Computed values

CaGe₄O₉ (space group C2, monoclinic), ε_biax = -0.5% in the (010) plane by r²SCAN => average volume per atom 12.1 Å3/atom
Cr₂Ru₃Al (space group P4/mmm, tetragonal) by GGA-PBEsol => average volume per atom 12.8 Å3/atom
GeSSe (space group P6₃mc, hexagonal) by LDA => lowest ω_opt(Γ) (< 0 if imaginary) 32.70 cm⁻¹
MgGeIn₂Sb₂O₈ (space group Cm, monoclinic) by SevenNet-0 (machine-learned potential) (remark: doubtful: it relaxed to a cell whose proportions differ from the given one's by over 8%) => G_H 16.42 GPa, Young's modulus (Voigt–Reuss–Hill average) 43.21 GPa, VRH Poisson's ratio 0.316, v_L (polycrystal) 3.478 km s⁻¹, transverse sound velocity v_t of the polycrystalline aggregate 1.803 km s⁻¹, Θ_D (elastic) 236.5 K
Mg₃CdSnO₆ (space group R3m, rhombohedral) by LDA => density of states within about 0.4 eV of the Fermi energy 0.287 states/eV per atom
C₆H₆N₄O₂ (space group P1̄, triclinic) by HSE06+D3(BJ) (remark: doubtful) => average electron effective mass 2.45 m_0
AgHgInTe₃ (space group Cm, monoclinic) by mBJ (remark: doubtful) => orientationally averaged effective hole mass (harmonic average) 0.164 m_0
W₅Ni (space group Cmmm, orthorhombic) by EAM (force field) => G_H 129.9 GPa, Young's modulus (Voigt–Reuss–Hill average) 333.4 GPa, VRH Poisson's ratio 0.284, v_L (polycrystal) 4.941 km s⁻¹, transverse sound velocity v_t of the polycrystalline aggregate 2.715 km s⁻¹, Θ_D (elastic) 362.5 K
Li₄HF₃ (space group Pm3̄m, cubic) by PET-MAD-S 1.6+D3(BJ) (machine-learned potential) => ΔH_f -2.56 eV/atom
Sr₃Sc₂O₆ (space group I4/mmm, tetragonal) by r²SCAN => a-axis lattice constant 4.067 Å, cell parameter along the c axis 20.11 Å, mass per unit volume 4.479 g/cm3, ⟨d_NN⟩ 2.143 Å, shortest center-to-vertex distance in the Sc coordination polyhedron 1.960 Å, longest center-to-vertex distance in the Sc coordination polyhedron 2.069 Å
GaAl₄N₂As₃ (space group I4̄m2, tetragonal), at a pressure of 3 GPa by HSE06 => calculated energy gap 0.00 eV
SnSi₂ (space group I4/mmm, tetragonal) by GGA-PBEsol => ΔH_f 0.30 eV/atom
Co₂B (space group I4/mcm, tetragonal), ε_biax = -1.2% in the (001) plane by HSE06 => net spin moment 0.96 Bohr magnetons per atom [experiment: unstrained Co2B (I4/mcm): saturation moment per atom 0.507 μB (printed per 3d atom)]
C3Br5AuClN (space group P21/m) by PET-OMAD-S+D3(BJ) (machine-learned potential) => ΔH_f 0.08 eV/atom
Ca3PdGa3Ge2 (space group P-62m), +3% biaxial strain in the (0001) plane by r²SCAN => average volume per atom 21.2 Å3/atom
Mn₂CoSi (space group F4̄3m, cubic) by HSE06 (remark: doubtful: the cells may be in different spin or electronic states, so their differences needn't come from the stated change) => maximum local spin moment 3.904 μ_B
TiAl₈ (space group I4/mmm, tetragonal) by optPBE-vdW => average volume per atom 16.6 Å3/atom
CaSc₂TiP₄ (space group P2/m, monoclinic) by MACE-MPA-0 (machine-learned potential) (remark: without LO-TO splitting) => maximum zone-center phonon frequency (no LO-TO splitting) 359 cm⁻¹
Cu6Si (space group R-3m) by GGA-PBEsol => ΔH_f -0.04 eV/atom
ZrSi3C2Ge2 (space group Cm), at 1.5 GPa by GGA-PBEsol => average volume per atom 14.5 Å3/atom
V3Ta5 (space group P4/mmm), +2% biaxial strain in the (001) plane by r²SCAN (remark: doubtful) => total energy per atom referenced to zero strain 9.955 meV/atom
LaNi3PtGa6 (space group Amm2) by r2SCAN+rVV10 => density of states within about 0.4 eV of the Fermi energy 0.387 states/eV per atom
Ba2Ni4Zn3Ga (space group P-4m2) by GGA-PBEsol => ΔH_f -0.12 eV/atom
TeBr4 (space group I41/amd) by r2SCAN+D3(BJ) => average electron effective mass 1.09 m_0
CeCoSi (space group P4/nmm, tetragonal) by WC => net spin moment 0.00 Bohr magnetons per atom
Pb₂MgZnTe₄ (space group Pm, monoclinic) by HSE06 => calculated lowest direct band-gap energy E_dir 2.207 eV, orientationally averaged effective hole mass (harmonic average) 0.470 m_0
RhAgCuAl₅ (space group P3m1, trigonal) by MS-PBEl => average volume per atom 15.6 Å3/atom
TiAgAl₃ (space group P3m1, trigonal), at a pressure of 15 GPa by r²SCAN => ΔV/V -11.46 %
LiVOsSn (space group F4̄3m, cubic), using the LiNbOsSn cell parameters by PET-OMAD-S (machine-learned potential) => v_L (polycrystal) 4.014 km s⁻¹, transverse sound velocity v_t of the polycrystalline aggregate 1.643 km s⁻¹, Θ_D (elastic) 221.5 K
TaW₆Co (space group P4/mmm, tetragonal) by HSE12s => density of states within about 0.2 eV of the Fermi energy 0.365 states/eV per atom, spin polarization P close to the Fermi level 13.89 %, maximum local spin moment 2.173 μ_B
NiAlSn (space group F4̄3m, cubic) by MACE-MPA-0 (machine-learned potential) => bulk elastic modulus 98 GPa
YIr₂In (space group P6₃/mmc, hexagonal), using the YNi₂In cell parameters by r²SCAN => ⟨d_NN⟩ 2.662 Å, ⟨d_NN⟩ (Ir site, 11-fold coordination) 2.831 Å